According to r2SCAN, Mg₂ZrIn₅ (I4/mmm) has a reflectivity for light of wavelength 450 nm of 69 %, a reflectivity for light of wavelength 550 nm of 71 %, a reflectivity for light of wavelength 633 nm of 69 % and a reflectivity for light of wavelength 650 nm of 68 %.